Formula; Symmetry; Case; Theory; Theoretical band gap [eV]
In2SSe2; R3m; on the lattice of Sb2SSe2; GW (G₀W₀@r2SCAN); 1.06
Ba2CoZnN2; Pmmm; -; DFT-HSE06; 0.00